Relaxed structures from a DFT study of Si on C's site at the C core of the Frank partial of vacancy type in SiC (P63mc)

They can include metastable forms and reference structures, such as a clean host or a free molecule. Learned potentials proposed many of the starting structures, and made any amorphous part.

The defect in the dipole's cell (C359Si361), relaxed in r2SCAN:
720
Lattice="15.9459 -19.0004 0.0069 16.0182 19.0004 0.1043 0 0 12.3107" pbc="T T T"
Si 19.472 -8.434 0.049
C 14.196 -6.489 0.049
C 10.72 -3.737 0.049
C 21.251 -8.995 0.052
C 19.48 -6.547 0.071
Si 15.982 -5.93 0.068
Si 21.234 -5.865 0.074
C 16.032 -4.059 0.103
C 21.253 -3.999 0.094
Si 17.796 -3.438 0.109
Si 12.556 -3.338 0.096
C 17.878 -1.565 0.149
C 9.013 2.948 0.08
Si 10.755 3.781 0.139
Si 21.252 3.99 0.147
C 10.7 5.628 0.111
Si 7.119 5.752 0.067
C 16.014 5.931 0.122
C 21.278 5.85 0.106
Si 12.466 6.386 0.116
Si 17.774 6.57 0.114
C 7.127 7.659 0.065
C 12.471 8.261 0.096
C 17.769 8.462 0.09
Si 10.661 8.686 0.086
Si 15.993 9.079 0.09
C 10.662 10.566 0.065
C 12.716 -1.511 0.165
Si 11.012 -0.865 0.205
Si 16.138 -0.936 0.158
Si 21.361 -0.914 0.15
C 16.134 0.93 0.191
Si 9.275 1.144 0.248
Si 14.399 1.551 0.202
Si 19.545 1.551 0.222
C 14.3 3.412 0.159
C 19.497 3.421 0.156
Si 16.038 4.057 0.151
C 11.082 0.93 0.258
C 21.28 0.915 0.304
Si 6.281 0.23 1.246
C 4.438 -0.364 1.341
C 25.257 0.461 1.345
C 8.003 -3.321 1.422
C 2.61 -2.91 1.445
Si 4.435 -2.321 1.423
Si 0.777 0.322 1.425
C 16.779 -16.755 1.47
C 18.617 -14.202 1.521
C 13.233 -14.038 1.501
Si 15.031 -13.489 1.513
Si 20.406 -13.519 1.549
C 15.042 -11.571 1.543
C 9.731 -11.1 1.518
Si 13.286 -10.824 1.536
C 7.943 -8.391 1.502
Si 11.514 -8.151 1.539
C 6.158 -5.683 1.48
Si 7.965 -5.233 1.467
Si 24.229 -1.104 1.539
C 30.884 -0.308 1.537
Si 27.183 0.531 1.479
C 6.347 2.282 1.488
Si 2.662 2.876 1.471
C 20.401 -11.588 1.574
Si 18.607 -10.997 1.562
C 18.597 -9.097 1.581
C 13.266 -8.932 1.555
C 23.923 -8.744 1.601
Si 16.829 -8.457 1.577
Si 22.117 -8.305 1.596
C 16.844 -6.568 1.603
C 22.116 -6.437 1.61
C 11.52 -6.271 1.557
Si 18.609 -5.937 1.613
Si 13.338 -5.832 1.591
Si 23.864 -5.711 1.6
C 18.647 -4.064 1.642
C 13.398 -3.982 1.637
C 23.843 -3.89 1.597
Si 15.183 -3.417 1.648
Si 20.397 -3.405 1.641
Si 9.856 -3.083 1.602
Si 25.496 -2.977 1.592
C 29.104 -2.934 1.566
C 27.364 2.521 1.563
Si 29.186 3.026 1.575
Si 8.064 3.303 1.635
Si 23.879 3.8 1.577
C 8.034 5.221 1.619
C 23.934 5.646 1.588
Si 25.755 6.003 1.601
Si 9.782 6.107 1.646
Si 20.417 6.507 1.643
C 9.797 7.989 1.627
Si 7.982 8.379 1.605
C 15.125 8.424 1.634
C 20.418 8.389 1.621
Si 23.994 8.721 1.609
Si 13.332 8.946 1.63
Si 18.655 9.073 1.624
C 13.319 10.844 1.607
C 18.637 10.97 1.605
Si 11.51 11.3 1.602
Si 22.199 11.409 1.603
Si 16.854 11.63 1.604
C 11.493 13.215 1.589
C 16.832 13.552 1.583
Si 13.213 14.088 1.581
Si 18.628 14.165 1.578
Si 14.964 16.753 1.555
C 15.281 -1.553 1.696
C 20.494 -1.544 1.683
C 10.096 -1.301 1.748
Si 13.551 -0.916 1.719
Si 18.735 -0.937 1.692
Si 16.965 1.562 1.729
C 11.681 3.337 1.699
C 16.901 3.439 1.694
C 22.095 3.359 1.69
Si 13.416 3.995 1.693
Si 18.646 4.055 1.69
C 13.377 5.847 1.661
C 18.644 5.931 1.657
Si 15.13 6.538 1.657
C 13.573 0.929 1.75
C 18.702 0.927 1.75
Si 11.834 1.522 1.794
Si 22.17 1.514 1.882
Si 8.666 -0.144 2.04
C 7.008 -0.655 2.719
Si 24.479 1.275 2.832
Si 7.106 -2.57 2.919
Si 3.539 0.299 2.926
C 14.038 -16.693 3.005
Si 15.871 -16.099 3.015
C 15.913 -14.174 3.048
Si 12.382 -13.298 3.044
Si 8.844 -7.854 3.042
C 8.829 -5.957 3.023
Si 5.285 -4.978 3.012
C 5.293 -3.061 2.976
C 1.7 -0.33 2.958
C 28.055 -0.27 3.04
C 3.581 2.233 3.003
Si 5.403 2.908 3.032
Si 17.712 -13.557 3.063
C 17.717 -11.638 3.094
C 12.384 -11.385 3.071
Si 15.942 -10.97 3.087
Si 21.264 -10.884 3.122
Si 10.637 -10.571 3.061
C 15.935 -9.075 3.109
C 21.251 -8.996 3.129
C 10.6 -8.68 3.072
Si 14.178 -8.367 3.101
Si 19.472 -8.435 3.126
Si 24.797 -8.039 3.14
C 14.196 -6.489 3.127
C 19.48 -6.547 3.149
C 24.798 -6.168 3.138
Si 15.982 -5.93 3.145
Si 10.663 -5.59 3.104
Si 26.519 -5.268 3.134
Si 22.991 -3.316 3.136
C 26.491 -3.339 3.128
Si 28.154 -2.334 3.1
C 23.157 -1.42 3.11
Si 29.954 0.355 3.074
C 24.699 3.093 3.094
Si 26.544 3.325 3.112
C 5.383 4.872 3.082
C 26.602 5.247 3.136
Si 7.118 5.751 3.144
Si 23.076 6.328 3.139
C 7.127 7.658 3.141
C 23.077 8.202 3.147
C 10.662 10.566 3.143
C 21.3 10.842 3.145
C 15.972 10.98 3.147
Si 14.173 11.553 3.143
Si 19.528 11.574 3.143
C 14.142 13.493 3.123
C 19.506 13.485 3.122
Si 15.921 14.185 3.119
C 15.892 16.114 3.097
Si 17.713 16.744 3.087
Si 21.235 -5.865 3.152
C 16.032 -4.06 3.181
C 21.253 -4 3.172
C 10.714 -3.737 3.161
Si 17.796 -3.438 3.187
Si 12.55 -3.336 3.184
C 17.877 -1.565 3.226
Si 16.137 -0.935 3.236
Si 21.361 -0.914 3.228
C 9.021 2.941 3.227
C 14.299 3.412 3.237
C 19.496 3.421 3.233
Si 10.753 3.778 3.237
Si 21.252 3.989 3.224
Si 16.037 4.057 3.229
C 10.701 5.628 3.195
C 21.278 5.85 3.184
C 16.014 5.931 3.2
Si 12.466 6.386 3.196
Si 17.774 6.57 3.193
C 12.472 8.261 3.174
C 17.769 8.462 3.169
Si 10.661 8.686 3.164
Si 21.321 8.953 3.157
Si 15.993 9.078 3.169
C 12.697 -1.51 3.269
Si 10.984 -0.856 3.302
C 16.133 0.93 3.268
Si 14.397 1.551 3.281
Si 19.544 1.551 3.299
C 11.087 0.933 3.374
C 21.28 0.915 3.381
Si 9.282 1.145 3.66
Si 6.284 0.19 4.328
C 4.446 -0.373 4.446
C 25.258 0.461 4.423
C 16.778 -16.755 4.549
Si 7.963 -5.232 4.545
C 7.982 -3.324 4.491
C 2.606 -2.913 4.527
Si 4.429 -2.328 4.504
Si 0.776 0.321 4.507
Si 2.66 2.876 4.55
C 18.616 -14.202 4.599
C 13.233 -14.038 4.578
Si 15.031 -13.489 4.591
Si 20.405 -13.518 4.627
C 15.042 -11.571 4.62
C 9.731 -11.1 4.596
Si 18.607 -10.997 4.64
Si 13.286 -10.824 4.614
C 13.267 -8.933 4.633
C 7.943 -8.39 4.581
Si 11.515 -8.153 4.619
C 11.522 -6.275 4.64
C 6.156 -5.684 4.557
C 29.104 -2.934 4.645
Si 24.229 -1.104 4.616
C 30.883 -0.308 4.617
Si 27.183 0.531 4.556
C 6.346 2.279 4.556
C 27.365 2.52 4.64
Si 14.963 16.753 4.634
C 20.401 -11.587 4.652
C 18.597 -9.097 4.659
C 23.923 -8.744 4.678
Si 16.829 -8.457 4.654
Si 22.117 -8.304 4.673
C 16.844 -6.568 4.681
C 22.116 -6.436 4.687
Si 18.61 -5.937 4.691
Si 13.34 -5.834 4.67
Si 23.864 -5.71 4.678
C 18.648 -4.064 4.719
C 13.401 -3.985 4.716
C 23.843 -3.89 4.675
Si 15.185 -3.419 4.727
Si 20.397 -3.405 4.719
Si 9.807 -3.013 4.683
Si 25.496 -2.977 4.67
Si 29.186 3.026 4.653
Si 8.036 3.338 4.724
Si 23.879 3.8 4.655
C 8.022 5.24 4.705
C 23.934 5.646 4.666
C 13.378 5.847 4.74
C 18.644 5.931 4.736
Si 25.755 6.003 4.679
Si 9.779 6.108 4.726
Si 15.131 6.539 4.736
Si 20.417 6.507 4.721
C 9.796 7.989 4.707
Si 7.98 8.378 4.684
C 15.125 8.424 4.712
C 20.418 8.389 4.7
Si 23.994 8.721 4.687
Si 13.331 8.945 4.709
Si 18.655 9.073 4.705
C 13.319 10.843 4.686
C 18.637 10.97 4.687
Si 11.51 11.3 4.68
Si 22.198 11.409 4.682
Si 16.854 11.63 4.683
C 11.493 13.215 4.667
C 16.831 13.55 4.663
Si 13.213 14.088 4.659
Si 18.626 14.163 4.656
C 15.286 -1.555 4.775
C 20.494 -1.544 4.76
Si 13.559 -0.915 4.801
Si 18.736 -0.937 4.77
C 13.594 0.927 4.838
C 18.703 0.927 4.827
Si 16.966 1.562 4.807
C 11.693 3.331 4.785
C 16.901 3.439 4.771
C 22.095 3.359 4.767
Si 13.422 3.996 4.774
Si 18.646 4.055 4.767
C 9.941 -1.173 4.872
Si 11.864 1.518 4.886
Si 22.171 1.514 4.958
C 8.77 -0.076 5.21
C 7.269 -0.552 5.707
Si 24.479 1.275 5.909
Si 7.17 -2.512 5.988
C 1.701 -0.328 6.039
Si 3.542 0.298 6.008
C 14.038 -16.692 6.083
Si 15.87 -16.099 6.093
C 15.912 -14.174 6.125
Si 17.712 -13.557 6.141
Si 12.382 -13.298 6.122
C 12.383 -11.385 6.148
Si 10.637 -10.571 6.139
C 10.599 -8.681 6.15
Si 8.846 -7.851 6.119
C 8.83 -5.952 6.099
Si 5.307 -4.953 6.088
C 5.335 -3.009 6.051
C 28.055 -0.27 6.118
C 3.581 2.233 6.081
Si 5.402 2.905 6.105
C 17.716 -11.638 6.171
Si 15.942 -10.97 6.165
Si 21.261 -10.881 6.2
C 15.935 -9.075 6.186
C 21.25 -8.994 6.207
Si 14.179 -8.367 6.179
Si 19.471 -8.434 6.204
Si 24.797 -8.038 6.218
C 14.198 -6.49 6.205
C 19.48 -6.546 6.226
C 24.798 -6.168 6.216
Si 15.983 -5.93 6.223
Si 21.235 -5.865 6.229
Si 10.66 -5.572 6.173
Si 26.519 -5.268 6.212
C 21.253 -3.999 6.249
C 10.705 -3.707 6.22
Si 22.991 -3.316 6.213
C 26.49 -3.338 6.206
Si 28.154 -2.334 6.179
C 23.157 -1.42 6.187
Si 29.954 0.355 6.152
C 24.699 3.093 6.172
Si 26.544 3.325 6.189
C 5.381 4.872 6.159
C 26.602 5.247 6.214
Si 7.111 5.76 6.226
Si 23.076 6.329 6.217
C 7.124 7.664 6.223
C 23.077 8.203 6.225
C 17.769 8.462 6.248
Si 10.66 8.686 6.242
Si 21.321 8.954 6.235
Si 15.993 9.078 6.247
C 10.662 10.566 6.221
C 21.301 10.843 6.224
C 15.972 10.981 6.226
Si 14.173 11.553 6.221
Si 19.535 11.583 6.221
C 14.142 13.494 6.202
C 19.522 13.503 6.199
Si 15.922 14.186 6.198
C 15.893 16.115 6.177
Si 17.714 16.746 6.167
C 16.034 -4.06 6.259
Si 17.797 -3.438 6.264
Si 12.548 -3.334 6.256
C 17.88 -1.565 6.304
C 12.692 -1.509 6.338
Si 16.141 -0.935 6.314
Si 21.362 -0.914 6.305
C 16.141 0.93 6.349
C 8.995 2.87 6.282
C 14.305 3.413 6.317
C 19.497 3.421 6.31
Si 10.742 3.752 6.309
Si 21.252 3.99 6.302
Si 16.041 4.058 6.307
C 10.691 5.61 6.271
C 16.015 5.931 6.278
C 21.278 5.85 6.262
Si 12.462 6.379 6.273
Si 17.774 6.571 6.271
C 12.469 8.257 6.251
Si 10.98 -0.863 6.379
C 11.061 0.926 6.443
Si 14.408 1.553 6.363
Si 19.546 1.551 6.376
C 21.282 0.915 6.458
Si 9.239 1.028 6.596
Si 6.35 0.229 7.383
C 4.484 -0.359 7.507
C 25.257 0.461 7.5
C 16.779 -16.754 7.627
C 6.163 -5.676 7.635
Si 7.969 -5.225 7.62
C 7.996 -3.317 7.567
C 2.621 -2.903 7.603
Si 4.449 -2.307 7.579
Si 0.779 0.322 7.585
Si 27.183 0.531 7.634
C 6.349 2.288 7.637
Si 2.661 2.877 7.627
C 18.615 -14.201 7.677
C 13.232 -14.038 7.656
Si 15.031 -13.488 7.669
Si 20.403 -13.518 7.704
C 15.042 -11.57 7.698
C 20.399 -11.587 7.73
C 9.73 -11.1 7.674
Si 18.606 -10.996 7.717
Si 13.286 -10.823 7.692
C 18.597 -9.096 7.736
C 13.265 -8.931 7.71
Si 16.829 -8.457 7.732
C 7.944 -8.388 7.658
Si 11.513 -8.148 7.694
C 11.52 -6.266 7.711
Si 13.34 -5.832 7.745
Si 25.495 -2.977 7.747
C 29.104 -2.933 7.723
Si 24.229 -1.104 7.694
C 30.884 -0.307 7.695
C 27.364 2.521 7.718
Si 29.186 3.026 7.731
Si 23.879 3.8 7.732
C 23.934 5.646 7.744
C 11.493 13.215 7.745
C 16.837 13.555 7.74
Si 13.213 14.088 7.737
Si 18.634 14.172 7.734
Si 14.964 16.754 7.712
C 23.924 -8.742 7.756
Si 22.116 -8.303 7.751
C 16.845 -6.569 7.758
C 22.116 -6.436 7.765
Si 18.61 -5.937 7.768
Si 23.864 -5.71 7.756
C 18.649 -4.064 7.796
C 13.4 -3.983 7.789
C 23.843 -3.89 7.753
Si 15.185 -3.418 7.802
Si 20.398 -3.405 7.796
Si 9.817 -3.009 7.762
C 15.284 -1.553 7.849
C 20.497 -1.545 7.838
Si 18.739 -0.938 7.847
Si 8.037 3.317 7.787
C 16.905 3.439 7.849
C 22.095 3.359 7.845
Si 13.42 3.994 7.849
Si 18.648 4.056 7.845
C 8.027 5.227 7.773
C 13.376 5.845 7.816
C 18.645 5.931 7.813
Si 25.755 6.003 7.757
Si 9.777 6.104 7.8
Si 15.13 6.538 7.813
Si 20.418 6.508 7.799
C 9.796 7.987 7.783
Si 7.981 8.382 7.76
C 15.124 8.424 7.79
C 20.418 8.39 7.778
Si 23.994 8.723 7.764
Si 13.33 8.943 7.786
Si 18.656 9.077 7.781
C 13.318 10.843 7.763
C 18.64 10.975 7.764
Si 11.51 11.301 7.757
Si 22.201 11.414 7.759
Si 16.856 11.633 7.76
C 9.951 -1.175 7.949
Si 13.557 -0.914 7.872
C 13.582 0.929 7.908
C 18.707 0.927 7.905
Si 16.973 1.563 7.884
C 11.69 3.327 7.857
Si 11.845 1.513 7.955
Si 22.171 1.514 8.037
C 8.762 -0.072 8.212
C 7.277 -0.559 8.769
Si 24.479 1.275 8.987
C 5.343 -3.004 9.129
Si 7.178 -2.51 9.061
C 1.712 -0.325 9.113
Si 3.563 0.305 9.078
C 14.038 -16.692 9.161
Si 15.87 -16.098 9.17
C 15.912 -14.173 9.203
Si 17.712 -13.556 9.219
Si 12.382 -13.298 9.2
C 17.717 -11.637 9.249
C 12.384 -11.385 9.226
Si 15.942 -10.97 9.243
Si 10.637 -10.571 9.215
C 10.599 -8.68 9.225
Si 8.847 -7.851 9.196
C 8.833 -5.952 9.175
Si 10.663 -5.573 9.249
Si 5.311 -4.948 9.166
C 28.054 -0.27 9.195
Si 29.953 0.356 9.229
C 3.585 2.237 9.158
Si 5.405 2.91 9.184
C 24.699 3.093 9.25
C 5.382 4.875 9.235
Si 17.722 16.75 9.243
Si 21.261 -10.881 9.276
C 15.935 -9.075 9.264
C 21.25 -8.994 9.285
Si 14.179 -8.367 9.255
Si 19.471 -8.433 9.282
Si 24.797 -8.038 9.296
C 14.197 -6.489 9.281
C 19.48 -6.546 9.304
C 24.798 -6.168 9.294
Si 15.983 -5.93 9.299
Si 21.234 -5.865 9.307
Si 26.518 -5.267 9.29
C 16.034 -4.06 9.334
C 21.253 -3.999 9.327
C 10.712 -3.707 9.296
Si 17.798 -3.438 9.341
Si 12.552 -3.335 9.332
Si 22.991 -3.316 9.291
C 26.49 -3.338 9.284
Si 28.153 -2.333 9.256
C 23.157 -1.42 9.265
C 8.994 2.872 9.347
Si 26.544 3.325 9.267
C 26.602 5.247 9.291
C 10.691 5.611 9.346
Si 7.112 5.762 9.294
C 21.279 5.85 9.34
Si 23.076 6.329 9.295
Si 12.462 6.379 9.35
Si 17.775 6.572 9.348
C 7.124 7.665 9.294
C 23.077 8.204 9.302
C 12.469 8.257 9.329
C 17.77 8.464 9.324
Si 10.66 8.686 9.318
Si 21.322 8.956 9.312
Si 15.993 9.079 9.324
C 10.662 10.566 9.298
C 21.303 10.846 9.3
C 15.973 10.982 9.303
Si 14.173 11.554 9.298
Si 19.537 11.586 9.298
C 14.144 13.495 9.278
C 19.526 13.506 9.277
Si 15.925 14.188 9.275
C 15.898 16.117 9.253
C 17.882 -1.565 9.38
C 12.699 -1.509 9.411
Si 16.144 -0.935 9.388
Si 21.362 -0.914 9.383
C 16.141 0.93 9.421
Si 14.409 1.554 9.432
C 14.306 3.413 9.391
C 19.497 3.421 9.389
Si 10.743 3.753 9.381
Si 21.252 3.99 9.38
Si 16.042 4.059 9.383
C 16.016 5.932 9.355
Si 10.989 -0.866 9.455
C 11.053 0.925 9.515
C 21.282 0.915 9.538
Si 19.546 1.551 9.455
Si 9.229 1.028 9.616
Si 6.358 0.227 10.463
C 8.002 -3.323 10.642
C 4.489 -0.357 10.586
C 25.257 0.461 10.578
C 16.779 -16.753 10.703
C 13.233 -14.038 10.734
Si 15.031 -13.489 10.746
C 7.944 -8.388 10.735
C 6.164 -5.675 10.712
Si 7.971 -5.229 10.697
C 2.623 -2.902 10.68
Si 4.454 -2.306 10.657
Si 0.777 0.323 10.657
Si 27.182 0.532 10.712
C 6.356 2.293 10.716
Si 2.662 2.878 10.704
C 18.617 -14.2 10.754
Si 20.406 -13.517 10.782
C 15.042 -11.571 10.776
C 20.401 -11.587 10.807
C 9.731 -11.099 10.751
Si 18.607 -10.996 10.795
Si 13.286 -10.824 10.769
C 18.597 -9.097 10.814
C 13.267 -8.933 10.787
C 23.923 -8.744 10.834
Si 16.829 -8.457 10.81
Si 22.116 -8.304 10.829
Si 11.515 -8.152 10.769
C 16.844 -6.568 10.836
C 22.116 -6.436 10.843
C 11.523 -6.274 10.783
Si 18.609 -5.937 10.846
Si 13.341 -5.834 10.821
Si 23.864 -5.71 10.834
C 23.843 -3.89 10.831
Si 9.822 -3.013 10.838
Si 25.495 -2.977 10.825
C 29.104 -2.933 10.799
Si 24.229 -1.104 10.772
C 30.883 -0.306 10.769
C 27.364 2.521 10.796
Si 29.186 3.026 10.808
Si 8.039 3.346 10.845
Si 23.879 3.8 10.81
C 8.024 5.244 10.841
C 23.934 5.646 10.821
Si 25.755 6.003 10.834
Si 7.98 8.379 10.838
Si 23.995 8.722 10.842
C 13.318 10.844 10.84
C 18.64 10.975 10.84
Si 11.51 11.301 10.834
Si 22.201 11.414 10.837
Si 16.856 11.633 10.837
C 11.493 13.215 10.822
C 16.838 13.556 10.817
Si 13.213 14.088 10.814
Si 18.635 14.173 10.811
Si 14.965 16.754 10.788
C 18.647 -4.064 10.875
C 13.403 -3.985 10.864
Si 15.187 -3.419 10.878
Si 20.397 -3.405 10.875
C 15.292 -1.555 10.922
C 20.494 -1.544 10.916
Si 13.569 -0.915 10.943
Si 18.736 -0.938 10.925
C 11.695 3.332 10.928
C 16.902 3.439 10.927
C 22.095 3.359 10.923
Si 13.424 3.997 10.923
Si 18.646 4.055 10.923
C 13.379 5.847 10.893
C 18.644 5.931 10.89
Si 9.779 6.11 10.874
Si 15.131 6.539 10.889
Si 20.417 6.508 10.876
C 9.797 7.99 10.859
C 15.125 8.425 10.866
C 20.418 8.39 10.855
Si 13.331 8.945 10.863
Si 18.656 9.077 10.858
C 9.96 -1.175 11.02
C 13.593 0.929 10.974
C 18.703 0.927 10.983
Si 11.862 1.518 11.016
Si 16.967 1.562 10.962
Si 22.171 1.514 11.115
C 8.766 -0.068 11.235
C 7.299 -0.577 11.838
Si 7.184 -2.524 12.135
Si 3.54 0.305 12.146
Si 24.478 1.276 12.065
C 14.038 -16.692 12.238
Si 15.871 -16.098 12.247
Si 5.309 -4.952 12.245
C 5.343 -3.005 12.208
C 1.699 -0.327 12.184
C 3.584 2.237 12.234
C 15.913 -14.173 12.281
Si 17.712 -13.557 12.296
Si 12.382 -13.298 12.277
C 17.717 -11.638 12.327
C 12.384 -11.385 12.304
Si 15.942 -10.97 12.32
Si 10.637 -10.57 12.293
C 15.935 -9.075 12.341
C 10.6 -8.68 12.303
Si 14.178 -8.367 12.334
Si 8.845 -7.853 12.275
C 8.831 -5.955 12.255
Si 10.666 -5.589 12.319
Si 28.154 -2.334 12.333
C 23.156 -1.42 12.343
C 28.055 -0.27 12.273
Si 29.954 0.355 12.306
Si 5.406 2.909 12.263
C 24.699 3.093 12.328
Si 26.544 3.325 12.345
C 5.385 4.872 12.314
C 15.894 16.116 12.329
Si 17.716 16.748 12.318
Si 21.264 -10.884 12.355
Si 24.797 -8.039 12.374
C 24.798 -6.168 12.371
Si 26.519 -5.268 12.367
Si 22.991 -3.316 12.369
C 26.49 -3.338 12.361
C 26.602 5.247 12.369
Si 23.076 6.329 12.372
C 23.077 8.203 12.379
Si 21.321 8.954 12.389
C 21.302 10.844 12.377
C 15.972 10.981 12.379
Si 14.173 11.554 12.375
Si 19.536 11.583 12.375
C 14.143 13.494 12.355
C 19.524 13.504 12.355
Si 15.923 14.187 12.351
